crystal	space group	system	theory	result
lithium titanium chloride Li2TiCl6	C2/m, No. 12	(11-2)-oriented surface	r2SCAN+rVV10	surface energy σ 0.2 J/m^2
HfO2: monoclinic HfO2 with 3 O added, in charge state −2, structure bb3a27	-	-	r2SCAN	energy change from the start -0.69 eV
Ba-Pa-Ir compound BaPaIr2	Fm-3m, No. 225	-	r2SCAN	average volume per atom 22 Å3/atom
Si: the Si(001) surface with 2 Br and 2 Si added, structure 285ce1	-	-	our DFT code (PBEsol)	energy change from the start -0.03 eV
CdSe	Fm-3m	-	r2SCAN	net spin moment 0.0 μ_B/atom
SrCa2(O2)3	C2/c, No. 15	-	r2SCAN+rVV10	net spin moment 0.0 μ_B/atom
Ba-Ac-Pd compound BaAc2Pd3	Cmcm, No. 63	-	r2SCAN+rVV10	enthalpy of formation -0.7 eV/atom
sodium barium antimonide NaBaSb	P4/nmm, No. 129	-	r2SCAN	enthalpy of formation -1.1 eV/atom
lanthanum rhodium silicide LaRhSi2	Cmcm, No. 63	(111)-oriented surface	r2SCAN+rVV10	surface energy σ 1.5 J/m^2
Ir-Au-Be compound IrAuBe2	Fm-3m, No. 225	(111)-oriented surface	PBE	surface energy σ 1.4 J/m^2
MoTe2 doped to 10^18.5 cm⁻³ with niobium and grown at 800 °C with the anion chemical potential a fraction 0.3 of the way from the anion-poor to the anion-rich limit	-	-	VASP (PBEsol)	log10 hole carrier concentration (cm-3) 18.37; solute supersaturation Δμ -0.919 eV
YWO4Cl	C2/m	-	r2SCAN	density 5.06 g cm⁻³; formation energy with respect to competing phases -31 meV/atom; E_coh per atom 6.35 eV/atom